{"formula": "Ba₂HoBiO₆", "sg": "R3̄", "xc": "HSE06", "remark": "4f levels left out", "calculated least direct gap [eV]": 3.93}
{"formula": "Fr₃BiBr₆", "sg": "P4₂/m", "xc": "r²SCAN+rVV10", "remark": "without LO-TO splitting", "top optical phonon [cm⁻¹]": 158}
{"formula": "KReP2", "sg": "P63/mmc", "xc": "HSE06, on the structure from r²SCAN+rVV10, of the electrons alone, at long wavelengths", "refractive index in HSE06": 3.421, "birefringence in HSE06": 1.313}
{"formula": "KIO₃ (potassium iodate)", "sg": "R3", "experimental value": "KIO3 (P1): optical gap 4.02 eV (single crystal, 298 K, optical absorption edge)", "xc": "HSE06", "calculated least direct gap [eV]": 4.13}
{"formula": "LiZn₆Al", "sg": "Fm3̄m", "xc": "PBEsol", "logarithmic mean energy of the phonons that couple [meV]": 13.4, "London penetration depth without defects [nm]": 27, "coherence length without defects [nm]": 1252, "product of λ and the phonons' mean square energy [meV²]": 170}
{"formula": "KAsF₆ (potassium hexafluoroarsenate)", "sg": "F4̄3m", "xc": "r2SCAN", "energy of formation [eV per atom]": -2.61}
{"formula": "CsCaLuF₆", "sg": "F4̄3m", "xc": "r2SCAN", "net moment [μB per atom]": 0.00}
{"formula": "YTh₂", "sg": "I4/mmm", "xc": "PBEsol with the coupling to phonons", "Sommerfeld coefficient γ [mJ/(mol K²)]": 13.56}